Calculated properties

[r2SCAN+rVV10] lone W adatom on stepped Ag(111) at the B step (triangular microfacet) (remark: this method missed its lab check on barriers; the adatom is metastable, as it's lower once it enters or rearranges the surface; it may sink or react before it hops; a lower route may have been missed): energy barrier for hops parallel to the step, at its lower edge = 0.337 eV